{"compound": "Y2Co2In", "space_group": "Immm", "method": "HSE06 hybrid DFT", "net magnetic moment [μB per atom]": 0.55}
{"compound": "VMoSe2Te2", "space_group": "P3m1", "method": "DFT-LDA", "net magnetic moment [μB per atom]": 0.13}